Simulation summary

When trigonal CsRb2Sn3Br9 [P-3m1] is calculated with SevenNet-0 (machine-learned potential), the ω_max(Γ) of the simulation cell is 150.1 cm-1.